Calculated properties

When a film of CuAu3(110) on MnIr(110) is calculated with r2SCAN+rVV10, the work per unit area to separate the interface into two free surfaces is 3.68 J/m2, the minimum atom–atom distance between film and substrate is 2.54 Å and the ΔΦ (CuAu3 relative to MnIr) is -0.11 eV.